Simulation summary

CdGaSSb [Pca2<sub>1</sub>] | r2SCAN+rVV10 | elastic shear modulus 25 GPa | Young's modulus 65 GPa
Al<sub>2</sub>SiTe [I-42d] | HSE | calculated electronic band gap 1.59 eV
MgS<sub>3</sub>Zn<sub>2</sub> [Cmc2<sub>1</sub>] | the study of doping limits (r2SCAN, against HSE06's band edges) | n-type pinning energy below the CBM 0.28 eV | p-type Fermi level limit above E<sub>v</sub> -0.02 eV | higher of the two doping limits, each measured into the gap from its band edge 0.28 eV
Ba3LaIn4 [P4/mmm] | GGA-PBEsol | net magnetic moment μ 0.00 Bohr magnetons per atom
S<sub>4</sub>Sc<sub>4</sub>Se [Cm] | r2SCAN+rVV10 | net magnetic moment μ 0.00 Bohr magnetons per atom
Fe<sub>3</sub>GaNi<sub>4</sub> [I4/mmm] | r²SCAN | atomic volume 11.4 Å³ per atom
Ir<sub>2</sub>O<sub>9</sub>Sr<sub>3</sub> [R-3c] | r²SCAN | density 7.21 g/cm³ | E<sub>compound</sub> − E<sub>competing</sub> phases 26 meV/atom | crystal binding energy relative to isolated atoms 5.09 eV per atom
AgO<sub>8</sub>SbW<sub>2</sub> [C2/m] | r2SCAN+rVV10 | density 7.59 g/cm³ | E<sub>compound</sub> − E<sub>competing</sub> phases 69 meV/atom | crystal binding energy relative to isolated atoms 5.67 eV per atom